Within PBEsol, Sr2BiTaO6 (R-3) (+1% biaxial strain in the (0001) plane) is found to have an out-of-plane strain normal to (0001) of -0.835 %.
Ca5ZnO6 (P-6m2) (-1.5% biaxial strain in the (0001) plane) was studied in r2SCAN, where its out-of-plane strain normal to (0001) equals 0.831 %.
Within PBEsol, ordered Sn₀.₃Si₀.₇ (R3m, rhombohedral) ((0001) in-plane biaxial strain of -2%) is found to have an out-of-plane strain normal to (0001) of 1.001 %.
Li₂TaNbO₆ (lithium tantalum niobium oxide) (R3̄, rhombohedral) ((0001) in-plane biaxial strain of +1%) was studied in PBE, where its out-of-plane strain normal to (0001) equals -0.694 %.
Within PBEsol, wurtzite aluminum nitride (P6₃mc, hexagonal) ((0001) in-plane biaxial strain of -0.75%) is found to have an out-of-plane strain normal to (0001) of 0.443 %.
WC (tungsten carbide) (P6₃mc, hexagonal) ((0001) in-plane biaxial strain of -1%) was studied in r2SCAN, where its out-of-plane strain normal to (0001) equals 1.029 %.
NbMoN₂ (niobium molybdenum nitride) (P3̄m1, trigonal) ((0001) in-plane biaxial strain of +1.6%) was studied in PBE, where its out-of-plane strain normal to (0001) equals -0.741 %.
Within r2SCAN, PtBiSb (R3) (-0.5% biaxial strain in the (0001) plane) is found to have an out-of-plane strain normal to (0001) of 0.522 %.
InGaO₃ (indium gallium oxide) (R3̄, rhombohedral) ((0001) in-plane biaxial strain of -2.4%) was studied in PBEsol, where its out-of-plane strain normal to (0001) equals 2.200 %.
ZrTiMo4N6 (P-3m1) (+0.75% biaxial strain in the (0001) plane) was studied in PBEsol, where its out-of-plane strain normal to (0001) equals -0.388 %.
Within PBEsol, InGaZnO₄ (IGZO) (R3m, rhombohedral) ((0001) in-plane biaxial strain of +2%) is found to have an out-of-plane strain normal to (0001) of -1.961 %.
Cu₃TeS₃Cl (R3m, rhombohedral) ((0001) in-plane biaxial strain of +0.8%) was studied in PBE, where its out-of-plane strain normal to (0001) equals -0.552 %.
Within PBEsol, GaAl₂N₃ (gallium aluminum nitride) (P3m1, trigonal) ((0001) in-plane biaxial strain of +1%) is found to have an out-of-plane strain normal to (0001) of -0.557 %.
V₂WMoS₈ (vanadium tungsten molybdenum sulfide) (P6̄m2, hexagonal) ((0001) in-plane biaxial strain of -1%) was studied in PBE+D3(BJ), where its out-of-plane strain normal to (0001) equals 0.362 %.
Within PBEsol, wurtzite BeSe (P63mc) (+3% biaxial strain in the (0001) plane) is found to have an out-of-plane strain normal to (0001) of -1.022 %.
Within r2SCAN, ordered ZnS₀.₆₂₅Se₀.₃₇₅ (P3m1, trigonal) ((0001) in-plane biaxial strain of -1%) is found to have an out-of-plane strain normal to (0001) of 0.613 %.